Calculated properties

SrMgZnP₂ (P3m1, no. 156) / r2SCAN+rVV10 / calculated band gap 1.45 eV
SiPF₇(1-10) (P1, no. 1) / r2SCAN+rVV10 / surface energy 0.10 J/m2
Sc₂NbB₅(010) (Cmcm, no. 63) / DFT (r2SCAN) / surface energy 0.82 J/m2
Rb₂BaPdV₂O₈ (P-1, no. 2) / the Bethe-Salpeter equation (on r2SCAN's bands) / binding energy of the lowest singlet exciton by the Bethe-Salpeter equation 1.847 eV / height of the first bright exciton above the lowest singlet 1181 meV / separation of the lowest singlet from the first that isn't dark 1082 meV / total oscillator strength of the first bright exciton 0.35 per nm³ / best-polarised oscillator strength of the first bright exciton 1.1 per nm³ / height of the lowest singlet exciton above the lowest triplet 435.1 meV
ordered Mg₀.₅Cd₀.₅Sb₂ (C222₁, no. 20) / AMSET without the carriers' screening of phonons (r2SCAN's bands fitted to HSE06's, with spin-orbit coupling) / Seebeck coefficient with 10¹⁹ electrons per cm³ at 600 K by AMSET -279 μV/K / rate at which polar phonons scatter electrons in the pure crystal at 600 K 14.4 per ps / share of polar phonons in the pure crystal's scattering of electrons at 600 K 91 % / conductivity with 10¹⁹ electrons per cm³ at 600 K by AMSET 655 S/cm
Hf3TiAl3 (P6mm) / r2SCAN, at 300 K with vibrations / volume at 300 K with vibrations by r2SCAN 18.45 Å³ per atom
AuGe (Cmcm, no. 63) / DFT (r2SCAN) / magnetic moment 0.00 μB/atom
LiVMo2Se6 (P63/mcm), temperature: 300 / DFT (r2SCAN) / lattice thermal conductivity in its best direction at 300 K by the Boltzmann equation in r2SCAN 12.94 W/(m K) / mean lattice thermal conductivity with one isotope of each element at 300 K by the Boltzmann equation in r2SCAN 9.17 W/(m K) / share of the heat-carrying phonons' scattering that is by four-phonon collisions at 300 K by the Boltzmann equation in r2SCAN 5.2 % / free path beyond which half of the heat is carried at 300 K by the Boltzmann equation in r2SCAN 38.3 nm / lattice thermal conductivity along a at 300 K by the Boltzmann equation in r2SCAN 12.94 W/(m K) / lattice thermal conductivity along b at 300 K by the Boltzmann equation in r2SCAN 12.94 W/(m K)